{"compound": "elementary step Al(CH3)Cl2* → Al(CH3)Cl* + Cl* on the Al/Cu-terminated θ-CuAl2(101) surface", "method": "harmonic transition-state theory on rev-vdW-DF2", "remark": "this method missed its lab check on barriers", "log10(k1/s⁻¹), forward step, T = 200 °C": 12.4, "log10(k1/s⁻¹), forward step, T = 300 °C": 12.5, "log10(k1/s⁻¹), forward step, T = 400 °C": 12.6, "log10 of the reverse reaction rate per site in s⁻¹ at unit coverages and 300 °C": 12.4, "log10 of the reaction probability per incident gas molecule at 300 °C": 0.0}
{"compound": "bond scission of adsorbed BF2 that gives BF* and F* on iridium (100)", "method": "harmonic transition-state theory on rev-vdW-DF2", "remark": "this method missed its lab check on barriers", "log10(k1/s⁻¹), forward step, T = 200 °C": 4.0, "log10(k1/s⁻¹), forward step, T = 300 °C": 5.4, "log10(k1/s⁻¹), forward step, T = 400 °C": 6.4, "log10 of the reverse reaction rate per site in s⁻¹ at unit coverages and 300 °C": 7.7}
{"compound": "dissociation of adsorbed NH3 into adsorbed NH2 and H on C2H5-precovered Ru(0001) (5.9 C2H5 per nm²)", "system": "1.02 nm² surface supercell", "method": "harmonic transition-state theory on optB88-vdW//rev-vdW-DF2", "remark": "the same calculation in rev-vdW-DF2 missed its lab check on clean surfaces' barriers", "log10(k1/s⁻¹), forward step, T = 200 °C": 3.1, "log10(k1/s⁻¹), forward step, T = 300 °C": 4.9, "log10(k1/s⁻¹), forward step, T = 400 °C": 6.2, "log10 of the reverse reaction rate per site in s⁻¹ at unit coverages and 300 °C": 2.7, "log10 of the reactive uptake coefficient at 300 °C, excluding site blocking by the layer": -7.9}
{"compound": "reaction Rh(EtCp)(chd)* → Rh(EtCp)* + chd* on Rh(111) precovered with 5.7 NH per nm²", "system": "1.57 nm² cell, chd: 1,3-cyclohexadiene", "method": "harmonic transition-state theory on r2SCAN+rVV10//rev-vdW-DF2", "remark": "the same calculation in rev-vdW-DF2 missed its lab check on clean surfaces' barriers; the path may rise further; a lower path may have been missed; only an estimate, as no saddle converged; the slab's lower magnetic state isn't used; may be too fast, as any rise to the separated fragments isn't counted", "log10(k1/s⁻¹), forward step, T = 200 °C": -4.2, "log10(k1/s⁻¹), forward step, T = 300 °C": -1.2, "log10(k1/s⁻¹), forward step, T = 400 °C": 0.9, "log10 of the reactive uptake coefficient at 300 °C, excluding site blocking by the layer": -8.7}
{"compound": "RuH* → Ru* + H* on the Al,Ru-terminated (110) face of RuAl", "method": "harmonic transition-state theory on RPBE//rev-vdW-DF2", "log10(k1/s⁻¹), forward step, T = 200 °C": 11.8, "log10(k1/s⁻¹), forward step, T = 300 °C": 12.0, "log10(k1/s⁻¹), forward step, T = 400 °C": 12.2, "log10 of the reverse reaction rate per site in s⁻¹ at unit coverages and 300 °C": 9.6}
{"compound": "the reaction Al(CH3)2Cl* → Al(CH3)Cl* + CH3* on Al/Ni-terminated NiAl(110) precovered with 1.2 iPr-dad per nm²", "system": "1.64 nm² cell, iPr-dad: 1,4-diisopropyl-1,4-diazabutadiene", "method": "harmonic transition-state theory on RPBE//rev-vdW-DF2", "remark": "may be too fast, as any rise to the separated fragments isn't counted; the reactant is unbound in this method, so this means little", "log10(k1/s⁻¹), forward step, T = 200 °C": 7.7, "log10(k1/s⁻¹), forward step, T = 300 °C": 8.5, "log10(k1/s⁻¹), forward step, T = 400 °C": 9.1}
{"compound": "decomposition of surface-bound MoOCl4 to surface-bound MoCl4 and O on Mo(321) with 5.4 coadsorbed Al atoms per nm²", "system": "1.11 nm² surface supercell", "method": "harmonic transition-state theory on optB88-vdW//rev-vdW-DF2", "remark": "the same calculation in rev-vdW-DF2 missed its lab check on clean surfaces' barriers; an adsorbed state may be short-lived; it may split as it lands; may be too fast, as any rise to the separated fragments isn't counted", "log10(k1/s⁻¹), forward step, T = 200 °C": 9.0, "log10(k1/s⁻¹), forward step, T = 300 °C": 9.6, "log10(k1/s⁻¹), forward step, T = 400 °C": 10.0}
{"compound": "elementary step SiH3CH3* → SiH2CH3* + H* on CoSi2(111) (Si termination) with 1,4-diisopropyl-1,4-diazabutadiene pre-adsorbed at 0.7 per nm²", "system": "1.49 nm² cell, iPr-dad: 1,4-diisopropyl-1,4-diazabutadiene", "method": "harmonic transition-state theory on RPBE//rev-vdW-DF2", "remark": "DFT didn't follow the whole path; an earlier saddle may be higher; the reactant is unbound in this method, so this means little", "log10(k1/s⁻¹), forward step, T = 200 °C": 8.5, "log10(k1/s⁻¹), forward step, T = 300 °C": 9.0, "log10(k1/s⁻¹), forward step, T = 400 °C": 9.3}